DFT results

We ran r²SCAN on the (100) facet of GeIrPtSi (Pmn2₁) (5.4 Å thin film) and found that its work function is 4.86 eV.

When the (100) facet of Co₃Pd (Imm2) (7.7 Å thin film) is calculated with LDA, the work function is 4.43 eV.

When the (110) facet of Ba₃Sr (Fm-3m) (10.3 Å thin film) is calculated with rSCAN, the work function is 2.57 eV.

When the (010) facet of BFeNi (Ima2) (5.0 Å thin film) is calculated with GGA-PBEsol, the work function is 4.10 eV.

We ran GGA-PBEsol on the (001) facet of IrS₂ (Pa-3) (5.7 Å thin film) and found that its work function is 5.06 eV.

When the (10-10) facet of AlGa (R-3m) (10.1 Å thin film) is calculated with PBE+D3, the work function is 4.11 eV.

We ran LDA on the (111) facet of Ba (Fm-3m) (7.1 Å thin film) and found that its work function is 2.60 eV. In experiments on Ba (Im-3m), the work function is 2.51 eV (average value).

When the (001) facet of rock salt SbSc (8.8 Å thin film) is calculated with GGA-PBE, the work function is 4.15 eV.

When the (110) surface of LiBeIrCu (F-43m) (5.9 Å film) is calculated with r²SCAN, the work function is 3.87 eV.

We ran GGA-PBEsol on the In(Sn) defect in a sheet of OSn (25% In substitution) and found that its work function is 4.64 eV.

When the (001) facet of CN₂Zr₃ (Immm) (9.8 Å thin film) is calculated with GGA-PBEsol, the work function is 2.64 eV.

We ran r²SCAN on the (010) facet of As₄HfMo (Cm) (10.1 Å thin film) and found that its work function is 4.51 eV.

We ran GGA-PBEsol on the (100) facet of Si₂TiZr (Pmn2₁) (5.6 Å thin film) and found that its work function is 3.96 eV.

We ran optB88-vdW on the (010) surface of NiAl2 (P21/m) (4.2 Å film) and found that its work function is 4.26 eV.

We ran GGA-PBEsol on the Se(I) defect in a sheet of IIn₂Sb (25% Se substitution) (remark: doubtful) and found that its work function is 4.47 eV.

We ran GGA-PBEsol on the (100) facet of AlB₂Mn₂ MAB phase (Cmmm) (5.7 Å thin film) and found that its work function is 4.31 eV.

When a sheet of TaMoSe4 (C2/m) (1 layer) is calculated with r²SCAN+rVV10, the work function is 5.59 eV.

We ran rev-vdW-DF2 on an ultrathin sheet of HfS₂Se₂Sn (Pm) (2L) (remark: doubtful) and found that its work function is 5.97 eV.

We ran PW91 on the (001) facet of beta-Co (20.8 Å thin film) and found that its work function is 4.28 eV. When Co (fcc, Fm-3m) is measured, the work function is 5 eV.

When the (11-20) facet of NiSe₂Zn (R-3m) (3.6 Å thin film) is calculated with GGA-PBE, the work function is 4.91 eV.

We ran GGA-PBE on an ultrathin sheet of Al₂NbTaTe₈ and found that its work function is 4.74 eV.

We ran HSEsol on an ultrathin sheet of FeMnP₂Te₆ (R3) (2L) (remark: doubtful: this k-mesh is coarse for a metal) and found that its work function is 5.01 eV.

We ran GGA-PBE on the (001) facet of CrSi (P2₁3) (9.2 Å thin film) (remark: doubtful) and found that its work function is 4.32 eV. In the lab, CrSi (P213) shows a work function of 3.47 eV (298 K).

We ran LDA on the (10-10) facet of NiAs-type CrSb (P6₃/mmc) (6.8 Å thin film) and found that its work function is 4.97 eV.